Simulation summary

formula; symmetry; system; method; remark; result
Ag2HgGeSeTe3; Cm, no. 8; -; HSE06; doubtful: it includes the strain energy of another functional's geometry; enthalpy of formation -0.21 eV/atom
YInSe3; R3m; sheet, 3 layers; r2SCAN+D3(BJ); -; cleavage energy 0.56 J/m2
Sr3Ag2Fe2O5S2; I4/mmm, no. 139; neutral vacant O site (site 2 of 2), 28-atom supercell, elemental reference states; PBEsol; not the ground state; formation enthalpy 3.83 eV
TaNiSi (tantalum nickel silicide); P-62m, no. 189; neutral vacant Ta site, cell size N_atoms = 27; r2SCAN+rVV10; -; average DOS within approximately ±0.4 eV of the Fermi level 0.538 states/eV per atom
SiC; P3m1; -; LAK; -; median energy of optical excitations 8.452 eV
Nb-Co-Cu compound NbCo2Cu; Fm-3m, no. 225; (110) slab, slab thickness = 8.2 Å; PBEsol; -; surface energy γ 2.57 J/m2
Mg2Cd2S3Te; P3m1, no. 156; P dopant on a Te site, site fraction 1/4; HSE06; doubtful; "calculated largest energy gap near the Fermi level 1.031 eV; total magnetic moment per cell 0.000 μB; maximum spin magnetic moment on a single atom 0.000 μB"
Nb-Au compound Nb3Au2; I4/mmm, no. 139; Pt dopant on a Nb site (next to 2 Au and 12 Nb), site fraction 1/15; PET-OMat-S (machine-learned potential); -; substitutional energy 0.06 eV
Na2Li2MgZnTe4; Cm, no. 8; -; r2SCAN; -; average volume per atom 27.2 Å³/atom
Ti-Nb-Co-Cu compound TiNb3Co7Cu; Cm, no. 8; neutral vacant Nb site (next to 9 Co, 3 Cu, 3 Nb and 1 Ti), cell size N_atoms = 36; r2SCAN+rVV10; -; average DOS within approximately ±0.4 eV of the Fermi level 1.230 states/eV per atom
Hf2ZrTiSe8; P1; Sb substituting for Se (site 4 of 8), 1 in 16; PET-OMat-S+D3(BJ) (machine-learned potential); -; substitutional energy 2.36 eV
Ta-Mo compound TaMo7; R-3m, no. 166; (10-10) slab, slab thickness = 6.4 Å; HSE12s; -; vacuum work function 4.02 eV
Hf2IrSi2 (hafnium iridium silicide); Immm, no. 71; (100) slab, slab thickness = 3.8 Å; PBEsol; -; average DOS within approximately ±0.2 eV of the Fermi level 0.966 states/eV per atom
Ca4FeO5 (calcium iron oxide); I4/m, no. 87; -; PBEsol; -; enthalpy of formation -2.55 eV/atom
RaSrBr4 (radium strontium bromide); R-3m, no. 166; -; r2SCAN; -; "unit cell dimension a 5.432 angstrom; c lattice constant 26.39 angstrom"
MgYNi2Si2; P-3m1; (10-10) surface, 17.4 Å film; r2SCAN; -; surface energy γ 2.07 J/m2
YBiO3 (yttrium bismuth oxide); R3c, no. 161; Si dopant on a Bi site, site fraction 1/6; HSE06; -; "unit cell dimension a 6.135 angstrom; c lattice constant 15.87 angstrom; avg. dopant–NN distance (6 neighbors) 2.427 angstrom; change in average atomic volume 7.302 %"
InGaSe3 (indium gallium selenide); P2_1/m, no. 11; two-dimensional (2D) nanosheet, 4-layer; LDA; -; IP 6.15 eV
MgRh3In2; P-3m1; (11-20) surface, 8.9 Å film; HISS; -; vacuum work function 4.43 eV
La-Ir compound La2Ir; P-3m1, no. 164; (10-10) slab, slab thickness = 10.9 Å; MGGAC; -; average DOS within approximately ±0.2 eV of the Fermi level 0.986 states/eV per atom
Ir-Co compound Ir4Co; I4/m, no. 87; (110) slab, slab thickness = 12.6 Å; HSE06; -; net magnetization 0.50 μB/atom
PtAg5; P-62m; -; PET-OMAD-S (machine-learned potential); without LO-TO splitting; maximum zone-center phonon frequency (no LO-TO splitting) 179 cm-1
PdNi7GeSi7; Pm; neutral Si vacancy (site 4 of 7), 32-atom cell; PBEsol; -; average DOS within approximately ±0.4 eV of the Fermi level 0.308 states/eV per atom
Ba2Cu2O3 (barium copper oxide); C2/m, no. 12; (100) slab, slab thickness = 6.5 Å; PBEsol; -; surface energy γ 0.52 J/m2